DFT results

bare β-Ga2O3(010), band of the symmetric C-H stretch of CH3 bonded to Si (3 modes per cell) at the reacting site after the step SiMe3(NMe2) → SiMe3* + NMe2*, 1.4 nm² cell
functional: GGA-PBEsol
remark: not checked against measurements; the product may have lower forms
out-of-plane IR intensity per cell: 2.7 km/mol

polar orthorhombic (Pca21) Hf0.5Zr0.5O2 with Er on 6.25% of the cation sites and compensating vacancies on 1.56% of the O sites, clamped to the polar phase's (111) plane at -2% biaxial strain, in its own lowest orientation, one quasi-random Hf15Zr15Er2O63 cell
functional: r²SCAN
remark: not checked against measurements
min(a_pc, b_pc, c_pc): 5.044 Å
intermediate-length cell edge in the pseudocubic setting: 5.075 Å
longest cell edge in the pseudocubic setting: 5.225 Å